Computed values

Q: What does r2SCAN+D3(BJ) give for Ge₂H₂Cl₄ (space group P2₁/c, No. 14) (remark: doubtful)?
A: The directionally averaged hole effective mass (harmonic mean) is 2.611 m_e.

Task: estimate the r2SCAN meta-GGA result for MgCdZn2S4 (space group R3m) (+0.75% biaxial strain in the (0001) plane).
Answer: directionally averaged hole effective mass (harmonic mean) 0.579 m_e, strain energy 0.799 meV atom⁻¹ and ⟨σ∥⟩ (tension positive) 0.892 GPa

Task: estimate the MVS result for 2H-CuYO₂ (space group P6₃/mmc, No. 194) (biaxial ε∥ = +2.4%, (101̄0) plane) (remark: doubtful).
Answer: directionally averaged hole effective mass (harmonic mean) 1.945 m_e

Task: estimate the DFT (PBEsol) result for LiNa₂SbSe₄ (space group I4̄, No. 82).
Answer: directionally averaged hole effective mass (harmonic mean) 0.939 m_e

Q: What does DFT (PBEsol) give for AgHgPS4 (space group I-4) (on the lattice of NaHgPS4)?
A: The directionally averaged hole effective mass (harmonic mean) is 0.801 m_e.

Q: What does r2SCAN+rVV10 give for C18H12N4 (space group P-1) (+3% biaxial strain in the (001) plane) (remark: doubtful)?
A: The directionally averaged hole effective mass (harmonic mean) is 1.180 m_e.

Task: estimate the TASK result for Ag₂SrSiS₃Se (space group P1, No. 1).
Answer: directionally averaged hole effective mass (harmonic mean) 0.424 m_e

Task: estimate the r2SCAN meta-GGA result for titanium orthosilicate (space group I4₁/a, No. 88) (+4.5% [110] uniaxial strain, lateral dimensions fixed) (remark: doubtful).
Answer: directionally averaged hole effective mass (harmonic mean) 1.463 m_e

Task: estimate the mTASK result for Al4BAs5 (space group I-4m2).
Answer: directionally averaged hole effective mass (harmonic mean) 0.306 m_e

Q: What does mTASK give for C₆H₂B₂Cl₂S₄ (space group P1̄, No. 2) (at 2 GPa) (remark: doubtful)?
A: The directionally averaged hole effective mass (harmonic mean) is 0.961 m_e.

Q: What does r2SCAN meta-GGA give for Ga₅BN₅P (space group Cm, No. 8) (remark: doubtful: the gap is so narrow that the bands may be inverted)?
A: The directionally averaged hole effective mass (harmonic mean) is 0.380 m_e.

Q: What does r2SCAN meta-GGA give for Pb₅S₄Se (space group I4/m, No. 87)?
A: The directionally averaged hole effective mass (harmonic mean) is 0.148 m_e, the shear modulus (VRH average) is 31.11 GPa, the VRH-averaged elastic modulus E is 78.84 GPa, the stiffness matrix element C11 is 121.3 GPa and the stiffness matrix element C12 is 31.18 GPa.

Q: What does r2SCAN meta-GGA give for TiZrHf₂O₈ (space group P4̄2m, No. 111) (biaxial ε∥ = -1%, (001) plane) (remark: doubtful)?
A: The directionally averaged hole effective mass (harmonic mean) is 2.535 m_e.

Task: estimate the DFT-LDA result for CN (space group Pnnm, No. 58) (at 8 GPa).
Answer: directionally averaged hole effective mass (harmonic mean) 0.688 m_e

Task: estimate the HSE06 hybrid DFT result for rhombohedral perovskite potassium niobate (remark: doubtful).
Answer: directionally averaged hole effective mass (harmonic mean) 1.635 m_e

Q: What does DFT (PBEsol) give for HfZr3O8 (space group C222) (remark: doubtful)?
A: The directionally averaged hole effective mass (harmonic mean) is 1.152 m_e.

Task: estimate the AM05+U result for YCaPTe (space group R3m, No. 160) (remark: doubtful: the gap is so narrow that the bands may be inverted).
Answer: directionally averaged hole effective mass (harmonic mean) 0.243 m_e

Q: What does DFT (PBEsol) give for n-butane (C₄H₁₀) (at 2 GPa)?
A: The directionally averaged hole effective mass (harmonic mean) is 4.129 m_e.

Task: estimate the rVV10 result for Ga₂Te₂ClBr (space group Cm, No. 8).
Answer: directionally averaged hole effective mass (harmonic mean) 0.617 m_e, shear modulus (VRH average) 6.89 GPa, VRH-averaged elastic modulus E 18.03 GPa and ν_VRH 0.307

Task: estimate the SG4 result for Ga₄InP₂As₃ (space group Imm2, No. 44) (under uniaxial strain of -2% in the [010] direction).
Answer: directionally averaged hole effective mass (harmonic mean) 0.296 m_e

Q: What does GLLB-SC give for Se₂S (space group P2₁, No. 4) (at 2 GPa)?
A: The directionally averaged hole effective mass (harmonic mean) is 0.886 m_e.

Q: What does DFT (PBEsol) give for orthorhombic iron(II) disulfide (under uniaxial strain of +2.4% in the [010] direction) (remark: doubtful)?
A: The directionally averaged hole effective mass (harmonic mean) is 0.894 m_e.

Task: estimate the DFT-LDA result for ScLuGe₂O₇ (space group C2, No. 5).
Answer: directionally averaged hole effective mass (harmonic mean) 2.359 m_e

Q: What does r2SCAN+D3(BJ) give for BiInSb₂S₃Te₃ (space group Cm, No. 8) (Cm configuration, 100% heteroatomic pairs)?
A: The directionally averaged hole effective mass (harmonic mean) is 0.326 m_e, the median energy of optical excitations is 2.435 eV and the ΔE relative to the Pm configuration is -6.287 meV atom⁻¹.